crystal	space group	system	theory	d_max from Ta to its first coordination shell [Å]	relative change in the (010) interplanar spacing [%]
TaVNbCN2	Amm2	-3% biaxial strain parallel to (010)	r2SCAN meta-GGA	2.155	2.235